First-principles data

* monoclinic hafnium oxide [P2<sub>1</sub>/c], Ca<sub>Hf</sub>-Zr<sub>Hf</sub> complex, charge -1, spin 1/2, about C1 symmetry, nucleus: Ca with 7 O at 2.20 to 2.39 Å, part of the defect, 2.36 Å from the atom with the most spin: hybrid DFT (HSE06) (remark: this charge is never the stable one) quadrupole coupling eQVzz/h of ⁴³Ca -3.96 MHz, field-gradient asymmetry η 0.62, net spin on the atom (in its Voronoi cell) 0.014 electrons, net s spin on the atom (in its PAW sphere) 0.004 electrons, net p spin on the atom (in its PAW sphere) 0.004 electrons, net d spin on the atom (in its PAW sphere) 0.006 electrons
* alpha-alumina [R-3c], Ca<sub>Al</sub>-Hf<sub>Al</sub> complex, charge -1, spin 1/2, about C3 symmetry, nucleus: Ca with 6 O at 2.09 to 2.29 Å, part of the defect, 2.83 Å from the atom with the most spin: DD-PBE0 on HSE06 geometries quadrupole coupling eQVzz/h of ⁴³Ca -4.09 MHz, net spin on the atom (in its Voronoi cell) 0.055 electrons
* wurtzite gallium nitride, Ca<sub>Ga</sub>-H<sub>i</sub> complex, charge +1, spin 1/2, about C1 symmetry, nucleus: Ca with 4 N at 2.20 to 2.28 Å, part of the defect, 2.28 Å from the atom with the most spin: DD-PBE0 on HSE06 geometries quadrupole coupling eQVzz/h of ⁴³Ca -3.20 MHz, net spin on the atom (in its Voronoi cell) 0.041 electrons
* monoclinic gallium oxide, Ca<sub>Ga</sub>-V<sub>Ga</sub> complex, charge -1, spin 1/2, on the Ga site with 4 O at a mean 1.84 Å and the Ga site with 6 O at a mean 2.00 Å, about C1 symmetry, nucleus: Ca with 7 O at 2.16 to 2.83 Å, part of the defect, 2.37 Å from the atom with the most spin: r2SCAN on HSE06 geometries quadrupole coupling eQVzz/h of ⁴³Ca -4.68 MHz, net spin on the atom (in its Voronoi cell) 0.001 electrons
* baddeleyite (zirconia), point defect Ca<sub>Zr</sub>, charge -1, spin 1/2, about C1 symmetry, nucleus: Ca with 7 O at 2.21 to 2.42 Å, part of the defect, 2.28 Å from the atom with the most spin: hybrid DFT (HSE06) (remark: this charge is never the stable one) quadrupole coupling eQVzz/h of ⁴³Ca -1.57 MHz, field-gradient asymmetry η 0.52, net spin on the atom (in its Voronoi cell) -0.003 electrons, net s spin on the atom (in its PAW sphere) -0.001 electrons, net d spin on the atom (in its PAW sphere) -0.002 electrons